monoclinic CuYSe2 (P2/m), on the lattice of YCuS2
functional: HSE06 hybrid DFT
computed bandgap energy: 1.2 eV